DFT results

At the r2SCAN level, quadruple perovskite AgCu3V4O12 shows a calculated whole band gap of the insulating spin of 0.59 eV.
According to r2SCAN, CoNi9Sb2 in P4/mmm has a field gradient Vzz (Co) of -6.27 ×10²¹ V/m², a field gradient's asymmetry (Co) of 0.00, a quadrupole coupling size (Co) of 63.7 MHz, a highest NQR line (Co) of 13.6 MHz, a field gradient Vzz (Sb) of 2.26 ×10²¹ V/m² and a field gradient's asymmetry (Sb) of 0.00.